Calculated properties

With scalar-relativistic LDA, we obtain for an isolated pair of neutral Y and Pt atoms (lowest electronic state found, head-on collision, by centre-of-mass energy) (remark: not checked against measurements; lacks spin-orbit coupling, which matters here) an apsis of the collision at 1 eV of 1.700 Å, an apsis of the collision at 3 eV of 1.660 Å, an apsis of the collision at 10 eV of 1.557 Å, an apsis of the collision at 30 eV of 1.398 Å and an apsis of the collision at 100 eV of 1.171 Å. With ωB97M-V//ωB97X-D3(BJ), we obtain for the gas-phase dissociative electron attachment e⁻ + Co(MeCp)H → Co(MeCp)⁻ + H (remark: not checked against measurements) a thermochemical onset at 0 K of 2.38 eV. Calculations on an N atom (in C4H12N2Sn, which has no bond to the surface; bonded to 2 C and Sn; one of 2 alike) of reacted Sn(NMe2)4 (split into C4H12N2Sn (with no bond to the surface), C2H6N (on Si) and C3H9N (with CH3 from the slab, with no bond to the surface)) on trimethylsilylated α-cristobalite SiO2(101) (2.4 OSiMe3/nm², 2.4 OH/nm²) (adsorbate coverage of 0.61 per nm²) with r2SCAN on r2SCAN+rVV10 geometries (remark: one of several forms of this termination; other products may be lower) yield a ground-state Bader charge of N of -1.31 e, a Bader charge on N in the core-hole state, including the charge of the hole of -1.20 e, a Bader electrons gained by the adsorbate upon core-hole creation (overestimates the charge transfer) of 0.12 and a range (max − min) of N 1s shifts over like atoms in the initial-state approximation of 0.08 eV. With r²SCAN, we obtain for an O atom (of a hydroxyl; neighbours In at 2.09 Å (which has 5 O), Zn at 2.21 Å (5 O), In at 2.24 Å (6 O); H at 1.005 Å; 1.0 Å from the defect) at interstitial H (charge +1; as a hydroxyl; nearest metals In at 2.5 Å, In at 2.7 Å, In at 2.7 Å, Zn at 2.8 Å and Zn at 2.9 Å) in amorphous In-Zn oxide (In:Zn = 1:1) (remark: not checked against measurements; a learned potential made the glass; includes a lasting rearrangement of the glass; without the cell's charged background, about 0.2 eV higher per unit of positive charge; with the core hole its sign may differ) an initial-state O 1s binding energy relative to the average for oxygen in the defect-free film of 0.81 eV and an initial-state O 1s core-level binding energy shift relative to the same atom in the defect-free structure of 1.16 eV. Calculations on an O atom (bonded to 3 In and 1 Zn; 3.30 Å from the defect) at an O vacancy (charge +2; the missing O was bonded to 3 In and 1 Ga; nearest metals Ga at 1.6 Å, In at 2.1 Å, In at 2.5 Å, In at 2.8 Å and In at 3.3 Å) in amorphous In-Ga-Zn-O (In:Ga:Zn = 4:1:1) with r²SCAN (remark: such values missed their lab check; a learned potential made the glass) yield a NQCC C_Q for ¹⁷O of 2.09 MHz and an EFG tensor asymmetry of 0.78. With r2SCAN on HSE06 geometries, we obtain for a nearest-neighbor F(i)–Sn(Ga) pair in monoclinic IGZO in P2/m (Ga and Zn ordered in rows, charge +1, spin 1/2, about Cs symmetry, nucleus: Ga with 4 O at 1.81 to 1.86 Å, 1.81 Å from the atom with the most spin) (remark: the isotropic part lacks core polarization; in a test radical the isotropic part was over 25% off the all-electron value) a gallium-69 contact hyperfine constant of -68.1 MHz and a dipolar hyperfine coupling T(⁶⁹Ga) (A∥ = A_iso + 2T) of 1.02 MHz. With r²SCAN, we obtain for interstitial Ta in Pb2ZrTiO6 in R3m (remark: the guest may have taken a host atom's site; this charge state isn't settled) a net atomic charge of Ta from Bader analysis, defect charge state +5 of 3.06 e, a net atomic charge of Ta from Bader analysis, defect charge state +4 of 3.05 e and a net atomic charge of Ta from Bader analysis, defect charge state +3 of 3.04 e. Calculations on Hf-substituted wurtzite Al0.75Sc0.25N (cation-site fraction 12.5%) with compensating cation vacancies (cation-site fraction 4.17%) (zero stress, single Al28Sc12Hf6N48 SQS, monodomain state) with r2SCAN+rVV10 (remark: this method missed its lab check) yield a piezoelectric modulus d33 of 28.3 pm/V, a piezoelectric modulus d31 of -9.4 pm/V, a piezoelectric modulus d15 of -1.4 pm/V and an effective thin-film piezoelectric constant d33,f, clamped in plane, along c of 15.98 pm/V. Calculations on interstitial hydrogen at an a-type threading edge dislocation (TED) in hexagonal silicon carbide in P63mc (polytype 4H, 1/3⟨11-20⟩(1-100) slip system, ξ = [0001], minimum-energy core among those found, linear defect density of 1 per 10.1 Å) with r²SCAN (remark: not checked against measurements) yield a Fermi level above the bulk VBM at which the defect at the core changes between charge states +1 and 0 of 0.79 eV, a Fermi level above the bulk VBM at which the defect at the core changes between charge states 0 and -1 of 1.20 eV and a (+1/-1) transition level above the bulk valence band maximum for the defect in bulk material of 1.35 eV. With ωB97M-V//ωB97X-D3(BJ), we obtain for gaseous HfCp(NH2) (name: amido(cyclopentadienyl)hafnium) (remark: not checked against measurements; spin-contaminated) a VIE of 6.29 eV, an adiabatic IP of 6.01 eV, an EA_v of 0.16 eV, an adiabatic electron affinity (AEA) of 0.21 eV and an E(neutral) − E(anion) at the anion's equilibrium geometry of 0.23 eV. With HSE06-D3(BJ)//r2SCAN+rVV10, we obtain for the reaction O-H* + GeH4 → O-GeH3* + H2 on amorphous Al2O3 with 7.2 OH per nm² (1.11 nm² cell) (remark: not checked against measurements; one patch of a glass that a learned potential made; other bonds change too; the slab has a lower form) a ΔE_rxn (separated reactants → adsorbed products) of -0.29 eV, an overall reaction energy, separated reactants to separated products of -0.19 eV and an energy cost of desorbing the volatile by-product of 0.10 eV. Calculations on tetragonal MgGa in I41/a (cell and coordinates from the r²SCAN meta-GGA) with LAK + Boltzmann transport with a constant mean free path (remark: the same calculation in r2SCAN missed its lab check) yield an ordinary Hall effect (OHE) coefficient in a weak a-axis magnetic field at 295 K (negative for electrons) of 1.43 ×10⁻¹⁰ m³/C, a low-field ordinary Hall coefficient R_H at 295 K for B ∥ c of 2.67 ×10⁻¹⁰ m³/C and an ordinary R_H at 295 K (low-field limit, directional average, negative if electron-like) of 1.84 ×10⁻¹⁰ m³/C. Calculations on a Pca2_1 Hf0.5Zr0.5O2 (100) slab in vacuum (6 cation layers) (polar axis c, Hf and Zr in alternate planes, 1×2 cell, bare, doped with 2 La for Hf and 1 O vacancy per 51 Å² cell, dopants in the second cation layer at the face with the lower vacuum level before doping) with LDA on r2SCAN+rVV10 geometries (remark: the same calculation in r2SCAN+rVV10 missed its lab check; the doped film is only metastable with the dopants in the middle) yield an energy change on moving La from the middle of the film to the given site (negative if favorable) of -0.234 eV per La. With LAK on r2SCAN geometries, we obtain for an O atom (bonded to 1 In and 3 Zn; 3.23 Å from the defect) at interstitial H (charge +1; as a hydroxyl; nearest metals Zn at 2.3 Å, Ga at 2.5 Å, Zn at 2.5 Å, In at 2.6 Å and Zn at 2.9 Å) in amorphous In-Ga-Zn-O (In:Ga:Zn = 1:1:4) (remark: such values missed their lab check; a learned potential made the glass; includes a lasting rearrangement of the glass) a NQCC C_Q for ¹⁷O of 1.35 MHz. With r2SCAN+rVV10, we obtain for the NH3 + bare rutile SnO2(110) system (adsorbed without dissociation, 0.78/nm²) a shortest interfacial N-Sn bond, adsorbate N to substrate Sn of 2.22 Å, a length of the shortest N-H···O H-bond, measured from the adsorbate H atom to the acceptor of 1.94 Å and a maximum adsorption-induced N–H bond length change of 0.024 Å. Calculations on ZrF2Cl2 → ZrFCl2 + F (gas phase) with r2SCAN-D4//ωB97X-D3(BJ) (remark: not checked against measurements) yield a bond dissociation energy at 0 K of 6.58 eV. Calculations on O migration by the interstitial mechanism in Ag in Fm-3m with r2SCAN+rVV10 + harmonic transition-state theory on rescaled r2SCAN geometries and vibrations (remark: the same calculation in r2SCAN missed its lab check on diffusivities) yield a common logarithm of the diffusion constant in m² s⁻¹ at 100 °C of -13.6, a common logarithm of the diffusion constant in m² s⁻¹ at 400 °C of -10.4, a common logarithm of the diffusion constant in m² s⁻¹ at 800 °C of -8.9, a diffusion E_a (local Arrhenius slope, 400 °C) of 0.54 eV and a log10 D_0 (D_0 in m²/s, T = 400 °C) of -6.3. Calculations on O vacancy decorated with 2 F atoms near the amorphous SiO2/amorphous InGaZnO4 interface (1.3 Å into the a-InGaZnO4 from interface 1) with HSE (remark: one site in one model; not checked against measurements) yield a total detachment energy of 2 F to free atoms at unchanged charge state 0 of 9.18 eV. Calculations on the reaction BuPO3H2 → O2P(OH)Bu* + H* (by O-H scission; BuPO3H2 = butylphosphonic acid) on amorphous WO3 with 4.1 OH per nm² (a model of tungsten's native oxide) (1.46 nm² cell, gas at 10 Pa) with transition-state theory on HSE06-D3(BJ)//r2SCAN+rVV10 (remark: r2SCAN+rVV10 missed its lab check on sticking probabilities; a lower path may exist; one patch of a glass that a learned potential made; the product can fall back, so it assumes a further step that takes 1 s; the product is barely a minimum; with estimated vibrations) yield a log10 of the net rate per site in s⁻¹ at 150 °C, for this reaction in the absence of competing ones of -5.7, a log10 of the net rate per site in s⁻¹ at 250 °C, for this reaction in the absence of competing ones of -5.1, a log10 of the net rate per site in s⁻¹ at 350 °C, for this reaction in the absence of competing ones of -6.8 and a log10 of the net rate per site in s⁻¹ at 450 °C, for this reaction in the absence of competing ones of -8.2. Calculations on adsorbed SiFCH3 on Ru(0001) with rev-vdW-DF2 (remark: this method missed its lab check) yield a formation energy relative to CH4(g), SiH4(g), HF(g) and H2(g) of -2.44 eV. With rev-vdW-DF2, we obtain for Co(PF2)(PF3)2(ads) → Co(PF3)2(ads) + PF2(ads) on mixed-terminated (Al/Co) CoAl(110) (remark: this method missed its lab check; the program warned about an electronic state; no saddle, as the path falls straight to the products) a forward barrier on the proposed reaction coordinate, measured from the adsorbed reactant of 0.52 eV. With PBE0-D3(BJ)//ωB97X-D3(BJ), we obtain for the gas-phase dissociative ionization e⁻ + MoCl3(OMe) → MoCl3⁺ + OCH3 + 2 e⁻ (remark: not checked against measurements) a thermochemical onset at 0 K of 12.13 eV. With LAK, we obtain for a TiN(001)/amorphous Ta2O5/TiN(001) MIM structure (interface index 2) (remark: one small model of the interface; the same calculation in HSE06 failed its lab check on electron barriers) a hole injection barrier from the electrode Fermi level into the oxide valence band of 3.26 eV. Calculations on the reaction TaHI4* + H* → TaI4* + H2* on Al-terminated Al3Ta(110) with harmonic transition-state theory on RPBE//rev-vdW-DF2 yield a base-10 logarithm of the per-site forward rate constant in s⁻¹ at 200 °C and unit coverages of 1.1, a base-10 logarithm of the per-site forward rate constant in s⁻¹ at 300 °C and unit coverages of 3.2, a base-10 logarithm of the per-site forward rate constant in s⁻¹ at 400 °C and unit coverages of 4.7 and a log₁₀(k_−1/s⁻¹), reverse step, per site with θ = 1 for each reacting adsorbate, T = 300 °C of -1.2.